Simulation summary

We ran GGA-PBEsol on the (10-10) facet of Ti3Co2Au3 in P-62m, #189 (11.8-Å-thick slab) and found that its DOS near E_F (about ±0.2 eV) is 0.951 states/eV per atom.

When the (110) facet of ZrTi2Mn in P4/mmm, #123 (4.2-Å-thick slab) is calculated with HSE06 hybrid DFT, the calculated bandgap energy is 0.0 eV.

When the neutral point defect Ge_i in CaLaAuGe in F-43m, #216 (32-atom supercell, referenced to the pure elements) is calculated with PET-OMAD-S (machine-learned potential) (remark: doubtful), the formation energy is 1.2 eV.

We ran evGW0@r²SCAN on the point defect As_Se (site 2 of 2) in Ca2MgSe3 in Immm, #71 (1 in every 15 substituted) and found that its calculated widest gap in the density of states around E_F is 1.584 eV and its calculated E_LUMO − E_HOMO is 1.127 eV.